DFT results

zinc-blende GaBi, neutral antisite gallium on the bismuth sublattice, 32-atom cell, Ga-rich
functional: PBE+D3
remark: doubtful: it includes the strain energy of another functional's geometry
formation energy: 0.55 eV

CrB-type YGe(010) surface, 10.8 Å film
functional: GGA-PBEsol
remark: doubtful: it includes the strain energy of another functional's geometry
surface energy σ: 1.06 J m⁻²

Mg2AgCuAs2 [P-4m2]
functional: GGA-PBE
DOS within ~0.4 eV of EF: 0.102 states/eV per atom

orthorhombic MgAlB4 [Immm], substitutional gallium impurity at the aluminum site, 1 in 4
functional: MACE-MPA-0 (machine-learned potential)
substitution energy E_sub: 1.61 eV

rhombohedral Cs2O(11-20) surface [R-3m], 8.5 Å film
functional: HSE06@PBE
electron affinity (EA): 1.26 eV
expt.: Cs2O (R-3m): electron affinity = 0.6 eV (n-type)

Li4AuCuSb2 [R3m], (11-20) surface, 9.0 Å film
functional: GGA-PBEsol
ionisation energy: 3.39 eV

Zr3NbN4 [I4/mmm]
functional: r²SCAN
length of lattice vector a: 4.533 angstrom
unit-cell parameter c: 18.27 angstrom

orthorhombic Mn2Fe3 [Fmmm]
functional: MEAM (force field)
atomic volume: 11.9 Å3/atom